Computed values

Within r2SCAN, Mg6In2N (space group P4/mmm) is found to have a lightness (L*) of 85, an a* coordinate in CIELAB color space of -4, a b* of 1 and a colour coordinate C* (CIELAB) of 4.
Within r2SCAN+rVV10, BaGa2Te4 (space group I422) is found to have an elastic stiffness constant C11 of 40.9 GPa, an elastic stiffness constant C12 of 17.6 GPa, an elastic stiffness constant C13 of 15.9 GPa, an elastic stiffness constant C33 of 64.5 GPa, an elastic stiffness constant C44 of 18.4 GPa and an elastic stiffness constant C66 of 15.5 GPa.